First-principles data

Ga-O scission intermediate (Ga2O3 model cluster: GaF2(H2O)-OGa(OH)2(H2O), etchant: F⁻, solvent: water), 3 further explicit waters, etchant at 1 mol/L, a path on which the metal first binds the new group; at this point: with the bond whole and a new group other than water on the metal by B3LYP-D4/C-PCM → Ga-O distance (bond to the leaving group) 1.911 Å
gaseous Ga(OEt), name: ethoxogallium by ωB97X-D3(BJ) → Ga-O distance 1.798 Å